DFT results

| Crystal | Space group | Functional | Remark | Magnetization M [Bohr magnetons per atom] |
|---|---|---|---|---|
| LaCu6Ag6 | Immm, #71 | r2SCAN meta-GGA | - | 0.0 |
| Ag3Te2 | P-421m | r2SCAN meta-GGA | - | 0.0 |
| Ba3MnTa2O9 | P-3m1, #164 | r2SCAN meta-GGA | - | 0.0 |
| Y6Cu11O24 | P-1, #2 | r²SCAN+U | the magnetic order is undecided | 0.0 |
| KZnSb | P63/mmc, #194 | r²SCAN+rVV10 | - | 0.0 |
| SrMgMn(PO4)2 | P-1, #2 | r²SCAN+U | - | 0.0 |
| ordered Hf0.75Zr0.25N | Pm-3m, #221 | r2SCAN meta-GGA | - | 0.0 |
| Ag2CO3 | P21/m | HSE06 hybrid DFT | - | 0.0 |
| Er2NiS | R-3m, #166 | r2SCAN meta-GGA | 4f moments left out | 0.0 |
| ScNi2Si3 | I4/mmm, #139 | DFT (PBEsol) | - | 0.0 |
| Ba2ZnO3 | C2/c, #15 | HSE06 hybrid DFT | - | 0.0 |
| Ag4HfTe4 | I-42m, #121 | r²SCAN+rVV10 | - | 0.0 |